| formula | case | method | remark | stable defect charge at EF − EV = 0, with EV that of a-InGaZn4O7 [e] | defect charge state with the Fermi level at the conduction band edge of amorphous InGaZn4O7 [e] |
|---|---|---|---|---|---|
| tungsten substituting for zinc together with added hydrogen near the amorphous HfO2/amorphous InGaZn4O7 interface | 0.3 Å into the a-HfO2 from interface 1 | HISS | one site in one model; shallow levels aren't counted; the passivant doesn't stay bonded at the defect; includes a wider rearrangement of the stack | 5 | 4 |